At the PBEsol+D3(BJ) level, HgMg₃S₂SeTe (No. 8) (remark: doubtful) shows a reciprocal of the direction-averaged inverse hole effective mass of 0.540 mₑ.
At the r2SCAN level, KC₂S₂ (No. 139) shows a reciprocal of the direction-averaged inverse hole effective mass of 1.132 mₑ.
According to TM, HfGeO₄ (No. 12) has a reciprocal of the direction-averaged inverse hole effective mass of 2.316 mₑ.
At the HSE06 level, TaLaMg₂O₆ (No. 148) (remark: doubtful) shows a reciprocal of the direction-averaged inverse hole effective mass of 1.429 mₑ.
According to GAM, ScCuHfS4 (Imma) (remark: doubtful: the gap is so narrow that the bands may be inverted) has a reciprocal of the direction-averaged inverse hole effective mass of 0.395 mₑ.
According to GLLB-SC, Cd₃PbSSe₃ (No. 25) has a reciprocal of the direction-averaged inverse hole effective mass of 0.924 mₑ.
According to mTASK, Hf₂N₂S (No. 194) has a reciprocal of the direction-averaged inverse hole effective mass of 0.446 mₑ.
At the r²SCAN+D3(BJ)-ATM level, Ac₄N₂O₂BrCl (No. 8) (remark: doubtful) shows a reciprocal of the direction-averaged inverse hole effective mass of 4.710 mₑ.